First-principles data

[r²SCAN+rVV10] Fe4C13O12S4 (P-1): rigidity modulus = 6 GPa, Young's modulus E = 14 GPa
[DFT-r2SCAN] iron nickel boride (FeNiB₂) (Pmmn): rigidity modulus = 157 GPa, Young's modulus E = 396 GPa
[r²SCAN+rVV10] Al₄GeSb₂Te (I4̄2m): rigidity modulus = 32 GPa, Young's modulus E = 81 GPa
[DFT-r2SCAN] sodium lithium beryllium oxide (NaLiBe₃O₄) (C2/m): rigidity modulus = 51 GPa, Young's modulus E = 129 GPa
[DFT-r2SCAN] Zr₃Fe₅Al intermetallic (P6₃/mmc): rigidity modulus = 77 GPa, Young's modulus E = 193 GPa
[r²SCAN+rVV10] lithium chromium telluride (LiCrTe₂) (R3̄m): rigidity modulus = 27 GPa, Young's modulus E = 67 GPa
[r²SCAN+rVV10] KNa5(C2O4)3 (P-1): rigidity modulus = 17 GPa, Young's modulus E = 46 GPa
[DFT-r2SCAN] AlGeSbO6 (P42nm): rigidity modulus = 140 GPa, Young's modulus E = 350 GPa
[DFT-r2SCAN] calcium zinc nitride (CaZn₂N₂) (P3̄m1): rigidity modulus = 90 GPa, Young's modulus E = 221 GPa
[DFT-r2SCAN] VAl₄ intermetallic (C2/m): rigidity modulus = 87 GPa, Young's modulus E = 210 GPa
[DFT-r2SCAN] calcium magnesium silver arsenide (Ca₂Mg₃AgAs₄) (P3̄m1): rigidity modulus = 30 GPa, Young's modulus E = 76 GPa
[DFT-r2SCAN] cesium protactinium oxide (CsPaO₃) (P6₃/mmc): rigidity modulus = 38 GPa, Young's modulus E = 102 GPa
[DFT-r2SCAN] ordered Ta₀.₅Nb₀.₅Ni₃ (P6̄m2): rigidity modulus = 102 GPa, Young's modulus E = 268 GPa
[DFT-r2SCAN] Pt3Sn (P-6m2): rigidity modulus = 33 GPa, Young's modulus E = 95 GPa
[DFT-r2SCAN] CaLaBiHfO6 (R3): rigidity modulus = 49 GPa, Young's modulus E = 130 GPa
[DFT-r2SCAN] potassium lanthanum titanium oxide (K₂La₂Ti₃O₁₀) (I4/mmm): rigidity modulus = 60 GPa, Young's modulus E = 154 GPa
[DFT-r2SCAN] cobalt ruthenium aluminum silicide (CoRuAlSi) (Pmmm): rigidity modulus = 119 GPa, Young's modulus E = 303 GPa
[r²SCAN+U] scandium vanadium oxide (Sc₂V₂O₇) (Fd3̄m): rigidity modulus = 102 GPa, Young's modulus E = 265 GPa
[r²SCAN+U] yttrium cadmium manganese oxide (Y₈CdMn₇O₂₄) (P1̄): rigidity modulus = 70 GPa, Young's modulus E = 186 GPa
[r²SCAN+rVV10] lead lanthanum oxide (Pb₂La₂O₇) (Fd3̄m): rigidity modulus = 68 GPa, Young's modulus E = 178 GPa
[r²SCAN+rVV10] HfScLiRbO₃N (Pmma): rigidity modulus = 70 GPa, Young's modulus E = 174 GPa
[DFT-r2SCAN] SmNiGe (Pnma): rigidity modulus = 53 GPa, Young's modulus E = 135 GPa
[r²SCAN+U+rVV10] CuCaGe₂O₆ (C2/c): rigidity modulus = 23 GPa, Young's modulus E = 63 GPa
[DFT-r2SCAN] Hf₁₈C₁₂Te₅ (P3̄1m): rigidity modulus = 96 GPa, Young's modulus E = 239 GPa
[DFT-PBEsol] ZrTa₂ intermetallic (I4/mmm): rigidity modulus = 49 GPa, Young's modulus E = 132 GPa
[DFT-r2SCAN] gallium tin arsenide (Ga₂₃Sn₂As₂₃) (Pmm2): rigidity modulus = 45 GPa, Young's modulus E = 112 GPa
[r²SCAN+rVV10] radium mercury telluride (RaHgTe₂) (I4/mcm): rigidity modulus = 22 GPa, Young's modulus E = 54 GPa
[DFT-r2SCAN] barium titanium niobium oxide (Ba₂TiNbO₆) (Fm3̄m): rigidity modulus = 108 GPa, Young's modulus E = 271 GPa
[r²SCAN+U+rVV10] NiN₂O₆ (P1̄): rigidity modulus = 24 GPa, Young's modulus E = 59 GPa
[DFT-r2SCAN] TlAgMgCdSe4 (Pc): rigidity modulus = 14 GPa, Young's modulus E = 37 GPa
[DFT-r2SCAN] rhodium platinum germanide (Rh₃Pt₈Ge) (P3̄m1): rigidity modulus = 72 GPa, Young's modulus E = 199 GPa
[DFT-r2SCAN] LaCu4Al (Cmmm): rigidity modulus = 44 GPa, Young's modulus E = 115 GPa